Crystal & Space group & Theory & Remark & Transverse speed of sound in a polycrystal [km/s] & Elastic Debye temperature [K] \\
\hline
ordered In$_{0.75}$Ga$_{0.25}$N & #215 & DFT (PBE) & - & 3.039 & 410.7 \\
In2AlGaMg2O8 & Pm & SevenNet-0 (machine-learned potential) & - & 3.303 & 484.6 \\
CsRbAg$_{2}$F$_{6}$ & #97 & PET-MAD-S 1.6 (machine-learned potential) & doubtful & 2.007 & 261.5 \\
TiTaW$_{2}$ & #35 & DFT-LDA & - & 2.234 & 297.3 \\
ordered Zn$_{0.25}$Cd$_{0.75}$S$_{0.25}$Se$_{0.25}$Te$_{0.5}$ & Pmm2 & Stillinger-Weber (force field) & - & 2.183 & 237.0 \\
CoRuNi3Si10 & Imm2 & PET-OMat-S (machine-learned potential) & - & 2.997 & 421.8 \\
ordered Si$_{0.625}$Ge$_{0.375}$ & #215 & GFN1-xTB (tight binding) & - & 3.539 & 413.8 \\
ordered GaAs$_{0.75}$P$_{0.25}$ & #215 & GFN1-xTB (tight binding) & - & 2.501 & 289.6 \\
La8 O8 S1 Se2 Te1 & C2/m & SevenNet-0 (machine-learned potential) & - & 2.499 & 300.1 \\
Mg2Zn2SiGeS8 & C2/m & DFT (PBEsol) & - & 2.743 & 344.6 \\
LuSc$_{3}$S$_{4}$ & #221 & MACE-MPA-0 (machine-learned potential) & - & 3.362 & 423.1 \\
NbWMo2 & Cmmm & DFT (PBEsol) & - & 3.102 & 410.9 \\
Co$_{3}$NiO$_{6}$ & #146 & SevenNet-l3i5 (machine-learned potential) & - & 2.884 & 462.1 \\
Si2SeS3 & C2 & SevenNet-l3i5+D3(BJ) (machine-learned potential) & - & 2.547 & 298.6 \\
Pd5Au3 & I4/mmm & SevenNet-l3i5 (machine-learned potential) & - & 1.747 & 231.0 \\
InGa4As4P & I-4 & PET-OMat-S+D3(BJ) (machine-learned potential) & - & 2.674 & 309.6 \\
GaFe$_{3}$O$_{6}$ & #146 & PET-OMat-S (machine-learned potential) & - & 3.968 & 603.6 \\
Zn$_{2}$In$_{3}$GaTe$_{8}$ & #5 & PET-MAD-S 1.6 (machine-learned potential) & - & 1.801 & 184.9 \\
Th$_{4}$O$_{4}$SeS$_{3}$ & #107 & SevenNet-0 (machine-learned potential) & - & 2.402 & 303.3 \\
ordered Mg$_{0.5}$Zn$_{0.5}$F$_{2}$ & #109 & SevenNet-l3i5+D3(BJ) (machine-learned potential) & - & 3.208 & 473.4 \\
AgPtAu & C2/c & EAM (force field) & - & 1.523 & 204.3 \\
SnGeTeSe & #1 & PET-OMat-S (machine-learned potential) & - & 1.625 & 175.0 \\
SnGeS$_{3}$Se & #12 & PET-OMAD-S (machine-learned potential) & - & 2.496 & 295.4 \\
In$_{2}$SiGeO$_{7}$ & #8 & SevenNet-l3i5+D3(BJ) (machine-learned potential) & - & 3.094 & 442.9 \\